At the r2SCAN meta-GGA level, tetragonal Pd6GaSe2 (I4mm, No. 107) shows a plasma frequency of 2.80 eV, a rms Fermi velocity of 3.45 ×10⁵ m/s, a resistivity times mean free path of 22.8 ×10⁻¹⁶ Ω m², a lowest plasma frequency of 1.87 eV, a highest plasma frequency of 3.16 eV and a resistivity times mean free path along best axis of 17.7 ×10⁻¹⁶ Ω m².